Formula	Space group	Functional	Remark	Energy relative to the composition-weighted average of Ni6Zn2C and Co6Zn2C in their P4/mmm forms [meV atom⁻¹]
Co4Ni2Zn2C	P4/mmm	DFT (PBEsol)	doubtful: the cell and its end members may not have kept one structure	14.33